First-principles data

- cubic indium(III) phosphide (F-43m, #216), Se_P-H_i associate, charge 0, atom: P with 4 In at 2.53 to 2.57 Å, 3.1 Å from the defect: PBEsol ΔSCF on r2SCAN geometries (remark: such values missed their lab check, which had only other elements; one k-point can split like atoms by about 0.3 eV) P 2p core-level shift (CLS) referenced to the ideal bulk crystal -0.14 eV